r2SCAN+rVV10 gives triclinic YPSe3S (space group P-1) an average Y Bader charge of 1.98 e, an average P Bader charge of 0.74 e, an average Se Bader charge of -0.60 e and an average S Bader charge of -0.91 e.
r2SCAN predicts that tetragonal VMoFe2 (space group P4/mmm) has a ρλ figure of merit along the worst transport axis of 12.6 ×10⁻¹⁶ Ω m² and a transport spin polarisation of -5 %.